Calculated properties

At the GGA-PBEsol level, a (010) film of La2Pd2RhSn3Y (~13 Å thick ({10-10} of the parent hexagonal lattice), outermost La replaced by Lu) shows a work function of 3.6 eV.

At the GGA-PBEsol level, Al2Ge4Sr3(110) (#12) (slab thickness = 3.9 Å) shows an ionization potential of 3.0 eV.

At the GGA-PBEsol level, a neutral S interstitial in Zr4SnS8 (R-3m) (26-atom cell) shows a density of states within about 0.4 eV of the Fermi level of 0.362 states/eV per atom.

At the HSE level, Be6Nb8V (#6) (distant dopant pair) (remark: doubtful: it includes the strain energy of another functional's geometry) shows an interaction energy of the pair (negative for attraction) of 0.280 eV.

According to r²SCAN, Mo4TaW3(010) (#71) (slab thickness = 11.2 Å) has a surface energy of 3.2 J/m2.

At the MS-B86bl level, IrPd3 (#139) shows a density of states within about 0.2 eV of the Fermi level of 1.540 states/eV per atom and a mean Fermi velocity of 2.843 10⁵ m/s.

At the r²SCAN level, CaCuSn (#129) shows a density of states within about 0.4 eV of the Fermi level of 0.455 states/eV per atom.

At the HISS+SOC level, InAl3P2Sb2 (P3m1) shows an electron effective mass of 0.23 m_e.